Simulation summary

Q: What does B2GP-PLYP-D3(BJ)//ωB97X-D3(BJ) give for the gas-phase dissociation InCl2(dmp) → InCl(dmp) + Cl (dmp: 3-dimethylaminopropyl) (remark: not checked against measurements)?
A: The bond dissociation energy (BDE) at 0 K is 4.20 eV.

Q: What does PBE0-D3(BJ)//ωB97X-D3(BJ) give for the removal of O2CH from gaseous Sr(O2CH)2 to leave Sr(O2CH) (remark: not checked against measurements)?
A: The bond dissociation energy (BDE) at 0 K is 5.41 eV.

Q: What does PBE0-D3(BJ)//ωB97X-D3(BJ) give for the reaction GeCl2I2(g) → GeClI2(g) + Cl(g) (remark: not checked against measurements)?
A: The bond dissociation energy (BDE) at 0 K is 3.51 eV.

Task: estimate the ωB97M-V//ωB97X-D3(BJ) result for the gas-phase dissociation SnMe3(O2CH) → SnMe3 + O2CH (remark: not checked against measurements).
Answer: bond dissociation energy (BDE) at 0 K 4.32 eV

Task: estimate the B2GP-PLYP-D3(BJ)//ωB97X-D3(BJ) result for the removal of NH2 from gaseous BH(NH2) to leave BH (remark: not checked against measurements).
Answer: bond dissociation energy (BDE) at 0 K 5.12 eV

Task: estimate the B2GP-PLYP-D3(BJ)//ωB97X-D3(BJ) result for the gas-phase dissociation Ir(NMe2) → Ir + NMe2 (remark: not checked against measurements).
Answer: bond dissociation energy (BDE) at 0 K 2.94 eV

Q: What does ωB97M-V//ωB97X-D3(BJ) give for the gas-phase dissociation TaCl4(NHtBu) → TaCl4 + NHtBu (remark: not checked against measurements)?
A: The bond dissociation energy (BDE) at 0 K is 3.38 eV.

Task: estimate the ωB97M-V//ωB97X-D3(BJ) result for the gas-phase dissociation AlH(NHMe) → AlH + NHMe (remark: not checked against measurements).
Answer: bond dissociation energy (BDE) at 0 K 2.59 eV

Q: What does B2GP-PLYP-D3(BJ)//ωB97X-D3(BJ) give for the gas-phase dissociation W(NO) → W + NO (remark: not checked against measurements; a ground state's spin is unsure)?
A: The bond dissociation energy (BDE) at 0 K is 2.90 eV.

Task: estimate the r²SCAN-D4//ωB97X-D3(BJ) result for the gas-phase dissociation YCl2I → YCl2 + I (remark: not checked against measurements).
Answer: bond dissociation energy (BDE) at 0 K 3.88 eV

Task: estimate the PBE0-D3(BJ)//ωB97X-D3(BJ) result for the gas-phase dissociation Si(CH2SiMe3)Cl3 → Si(CH2SiMe3)Cl2 + Cl (remark: not checked against measurements).
Answer: bond dissociation energy (BDE) at 0 K 4.66 eV

Task: estimate the PBE0-D3(BJ)//ωB97X-D3(BJ) result for the gas-phase dissociation ZnH2 → ZnH + H (remark: not checked against measurements).
Answer: bond dissociation energy (BDE) at 0 K 3.20 eV

Task: estimate the r²SCAN-D4//ωB97X-D3(BJ) result for the gas-phase dissociation SnCl2(OiPr) → SnCl2 + OiPr (remark: not checked against measurements).
Answer: bond dissociation energy (BDE) at 0 K 1.44 eV

Task: estimate the ωB97M-V//ωB97X-D3(BJ) result for the gas-phase dissociation Ta(NtBu)(NEtMe)3 → Ta(NEtMe)3 + NtBu (remark: not checked against measurements).
Answer: bond dissociation energy (BDE) at 0 K 6.19 eV

Q: What does r²SCAN-D4//ωB97X-D3(BJ) give for the removal of CO from gaseous W(CO)3(N2) to leave W(CO)2(N2) (remark: not checked against measurements)?
A: The bond dissociation energy (BDE) at 0 K is 2.67 eV.

Task: estimate the B2GP-PLYP-D3(BJ)//ωB97X-D3(BJ) result for the gas-phase dissociation ZrCl2(OMe) → ZrCl(OMe) + Cl (remark: not checked against measurements; a ground state's spin is unsure).
Answer: bond dissociation energy (BDE) at 0 K 5.41 eV

Task: estimate the CCSD(T)//ωB97X-D3(BJ) result for the reaction GeF2Cl2(g) → GeFCl2(g) + F(g) (remark: not checked against measurements).
Answer: bond dissociation energy (BDE) at 0 K 5.30 eV

Task: estimate the PBE0-D3(BJ)//ωB97X-D3(BJ) result for the reaction IrCl3(OH)(g) → IrCl2(OH)(g) + Cl(g) (remark: not checked against measurements; a ground state's spin is unsure).
Answer: bond dissociation energy (BDE) at 0 K 2.52 eV

Task: estimate the r²SCAN-D4//ωB97X-D3(BJ) result for the gas-phase dissociation Zn(OH)(Me-amd) → Zn(Me-amd) + OH (Me-amd: N,N'-dimethylacetamidinato) (remark: not checked against measurements).
Answer: bond dissociation energy (BDE) at 0 K 4.12 eV

Task: estimate the PBE0-D3(BJ)//ωB97X-D3(BJ) result for the reaction CCl2Br2(g) → CCl2Br(g) + Br(g) (remark: not checked against measurements).
Answer: bond dissociation energy (BDE) at 0 K 2.14 eV

Q: What does ωB97M-V//ωB97X-D3(BJ) give for the gas-phase dissociation AlCl(OMe) → Al(OMe) + Cl (remark: not checked against measurements)?
A: The bond dissociation energy (BDE) at 0 K is 2.81 eV.

Task: estimate the B2GP-PLYP-D3(BJ)//ωB97X-D3(BJ) result for the gas-phase dissociation TaCl4Br → TaCl3Br + Cl (remark: not checked against measurements).
Answer: bond dissociation energy (BDE) at 0 K 3.71 eV

Task: estimate the ωB97M-V//ωB97X-D3(BJ) result for the reaction MnOBr(g) → MnO(g) + Br(g) (remark: not checked against measurements; spin-contaminated).
Answer: bond dissociation energy (BDE) at 0 K 3.20 eV

Q: What does B2GP-PLYP-D3(BJ)//ωB97X-D3(BJ) give for the removal of H2O from gaseous LaCl3(OH2) to leave LaCl3 (remark: not checked against measurements)?
A: The bond dissociation energy (BDE) at 0 K is 1.04 eV.

Task: estimate the CCSD(T)//ωB97X-D3(BJ) result for the removal of OH from gaseous WF3(OH) to leave WF3 (remark: not checked against measurements; a ground state's spin is unsure).
Answer: bond dissociation energy (BDE) at 0 K 4.60 eV

Task: estimate the r²SCAN-D4//ωB97X-D3(BJ) result for the gas-phase dissociation Cp → C5H4 (SMILES [C]1C=CC=C1) + H (parent molecule: cyclopentadienyl radical) (remark: not checked against measurements).
Answer: bond dissociation energy (BDE) at 0 K 4.65 eV

Task: estimate the CCSD(T)//ωB97X-D3(BJ) result for the removal of OH from gaseous CoO(OH) to leave CoO (remark: not checked against measurements; some of this molecule's thresholds have a large triples correction).
Answer: bond dissociation energy (BDE) at 0 K 3.97 eV

Q: What does CCSD(T)//ωB97X-D3(BJ) give for the reaction InClI2(g) → InI2(g) + Cl(g) (remark: not checked against measurements)?
A: The bond dissociation energy (BDE) at 0 K is 3.61 eV.

Q: What does B2GP-PLYP-D3(BJ)//ωB97X-D3(BJ) give for the reaction AuCl3(g) → AuCl2(g) + Cl(g) (remark: not checked against measurements)?
A: The bond dissociation energy (BDE) at 0 K is 1.29 eV.

Q: What does ωB97M-V//ωB97X-D3(BJ) give for the gas-phase dissociation InMe3(py) → InMe3 + pyridine (py: pyridine) (remark: not checked against measurements)?
A: The bond dissociation energy (BDE) at 0 K is 0.73 eV.

Q: What does ωB97M-V//ωB97X-D3(BJ) give for the reaction SnOCl(g) → SnO(g) + Cl(g) (remark: not checked against measurements)?
A: The bond dissociation energy (BDE) at 0 K is 2.01 eV.

Task: estimate the B2GP-PLYP-D3(BJ)//ωB97X-D3(BJ) result for the gas-phase dissociation TiCl3(OPh) → TiCl2(OPh) + Cl (remark: not checked against measurements).
Answer: bond dissociation energy (BDE) at 0 K 4.12 eV